At the r2SCAN level, TaPtGe in Pnma shows a formation enthalpy of -0.4 eV per atom.
At the RPA@r2SCAN level, BS in P63/mmc shows a formation enthalpy of 0.8 eV per atom.